Computed values

Within rev-vdW-DF2, IMn₂P in P3m1, trigonal is found to have a density of electronic states g(E) within roughly 0.2 eV on either side of the Fermi level of 0.466 states/eV per atom, a mean carrier speed at the Fermi energy of 1.850 10⁵ m/s and a largest atomic spin magnetic moment of 3.499 μB.